Computed values

Formula & Space group & System & Method & Result \\
\hline
BaMnO$_{2}$ & P3$_{1}$21 & (0001) surface & r²SCAN+U & surface energy 1.0 J/m2 \\
SrRuO$_{3}$ & Cmcm & - & r2SCAN & calculated least direct gap 0.49 eV \\